PBE+rVV10L run on trigonal NbSeTe in P-3m1 finished: computed band gap = 0.00 eV